According to optB88-vdW//rev-vdW-DF2, MoBr3 adsorbed on Si-terminated Mo3Si(110) (remark: the same calculation in rev-vdW-DF2 missed its lab check) has an energy of adsorption (negative = exothermic) of -4.48 eV and a formation energy relative to Mo(s), HBr(g) and H2(g) of -3.91 eV.
According to optB88-vdW//rev-vdW-DF2, CH2NH adsorbed on Si-terminated PtSi(011) (axes b < a < c) (remark: the same calculation in rev-vdW-DF2 missed its lab check) has an energy of adsorption (negative = exothermic) of -1.99 eV and an E_form (ref. CH4(g), NH3(g), H2(g)) of 0.35 eV.
According to rev-vdW-DF2//r²SCAN+rVV10, Ta(NtBu)(NEt2)3 adsorbed on fluorinated α-Al2O3(0001), with 15.3 bridging F per nm² (associative (non-dissociative) adsorption at 0.73 nm⁻²) (remark: not checked against measurements) has an adsorption energy, defined as E(adsorbate/surface) − E(surface) − E(free adsorbate) of -0.74 eV.
According to r²SCAN+rVV10, SiH4 adsorbed on clean cubic TaN(100) (distorted) (associative (non-dissociative) adsorption at 0.65 nm⁻²) (remark: this method missed its lab check; distant slab atoms move, so it may depend on the cell's size; the thin slab distorts; the surface is metastable, as it has a lower form; at best metastable, as a reacted form is lower in r2SCAN+rVV10) has an adsorption energy, defined as E(adsorbate/surface) − E(surface) − E(free adsorbate) of -1.23 eV.
At the optB88-vdW//rev-vdW-DF2 level, O-precovered Mo(110) (5.3 O per nm²) with adsorbed MoOCl4 (1.12 nm² of surface per periodic cell) (remark: the same calculation in rev-vdW-DF2 missed its lab check on clean surfaces; the layer rearranges into a higher form than its reference, and a lower one may exist; an adsorbed state may be short-lived; it may split as it lands) shows an energy of adsorption (negative = exothermic) of -4.82 eV and an adsorption energy relative to that on the clean surface (positive = destabilized) of 1.16 eV.
At the r²SCAN+rVV10//rev-vdW-DF2 level, Co(iPr-dad)2 adsorbed on Co/Si-terminated CoSi(100) (iPr-dad: 1,4-diisopropyl-1,4-diazabutadiene) (remark: the same calculation in rev-vdW-DF2 missed its lab check; the energy of spin polarization is rev-vdW-DF2's; an adsorbed state has a lower form, perhaps behind a barrier; the slab's lower magnetic state isn't used) shows an energy of adsorption (negative = exothermic) of -2.12 eV and a formation energy (reference phases: Co(s), CH4(g), NH3(g), H2(g)) of 15.73 eV.
At the rev-vdW-DF2//r²SCAN+rVV10 level, HCl/hydroxylated anatase TiO2(001), terminal OH density 4.7 nm⁻² (associative (non-dissociative) adsorption at 0.78 nm⁻²) (remark: not checked against measurements; the real surface's reconstruction is left out) shows an adsorption energy, defined as E(adsorbate/surface) − E(surface) − E(free adsorbate) of -0.49 eV.
At the HSE06-D3//r²SCAN+rVV10 level, W(NtBu)2(NMe2)2 adsorbed on β-Si3N4(0001) with 6.0 F and 6.0 NH per nm² (associative (non-dissociative) adsorption at 0.67 nm⁻²) (remark: not checked against measurements) shows an adsorption energy, defined as E(adsorbate/surface) − E(surface) − E(free adsorbate) of -0.86 eV.
At the ωB97M-V//r²SCAN+rVV10 level, TaCl5 adsorbed on hydroxylated hexagonal La2O3(0001) with 10.0 OH per nm² (associative (non-dissociative) adsorption at 0.83 nm⁻²) (remark: not checked against measurements; one of several forms of this termination; the surface is metastable, as it has a lower form; a bond of the surface opens) shows an adsorption energy, defined as E(adsorbate/surface) − E(surface) − E(free adsorbate) of -4.36 eV.
At the RPBE-D3//r²SCAN+rVV10 level, HF on an initially clean (110) surface of InAs (associative (non-dissociative) adsorption at 0.64 nm⁻²) (remark: the same calculation in r2SCAN+rVV10 missed its lab check) shows an adsorption energy, defined as E(adsorbate/surface) − E(surface) − E(free adsorbate) of -0.41 eV.
At the vdW-DF2 level, C2H4 on TiN(111) terminated by a complete O layer in the following N positions, with H on one third of the O (associative (non-dissociative) adsorption at 1.08 nm⁻²) (remark: not checked against measurements; an idealized termination) shows an adsorption energy, defined as E(adsorbate/surface) − E(surface) − E(free adsorbate) of -0.34 eV.
According to r²SCAN+rVV10//rev-vdW-DF2, SiCl2F2 on Si-terminated NiSi2(111) (remark: the same calculation in rev-vdW-DF2 missed its lab check) has an energy of adsorption (negative = exothermic) of -0.35 eV and a formation energy relative to HF(g), SiH4(g), HCl(g) and H2(g) of -4.76 eV.
According to r²SCAN+rVV10, HfCl4/Nb(110), clean surface (associative (non-dissociative) adsorption at 0.81 nm⁻²) (remark: this method missed its lab check; partly dissociated, with a bond stretched by over 18%; at best metastable, as a reacted form is lower in r2SCAN+rVV10) has an adsorption energy, defined as E(adsorbate/surface) − E(surface) − E(free adsorbate) of -3.38 eV.
According to r²SCAN+rVV10//rev-vdW-DF2, SiHI3 adsorbed on Si-terminated ZrSi2(021) (axes c < a < b) (remark: the same calculation in rev-vdW-DF2 missed its lab check; some starts fell apart, so it may be short-lived) has an energy of adsorption (negative = exothermic) of -0.71 eV and an E_form (ref. HI(g), SiH4(g), H2(g)) of -2.81 eV.
According to rev-vdW-DF2, acetic acid adsorbed on bare β-Mo2N(001) (coverage 0.69 per nm², intact) (remark: the same calculation in r2SCAN+rVV10 missed its lab check; the surface is metastable, as it has a lower form) has an adsorption energy, defined as E(adsorbate/surface) − E(surface) − E(free adsorbate) of -1.71 eV.
At the ωB97M-V//r²SCAN+rVV10 level, TiCl4 adsorbed on zinc-blende ZnS(110), with one H2S for each top Zn, a third of them split into SH and H (associative (non-dissociative) adsorption at 0.82 nm⁻²) (remark: not checked against measurements) shows an adsorption energy, defined as E(adsorbate/surface) − E(surface) − E(free adsorbate) of -0.73 eV.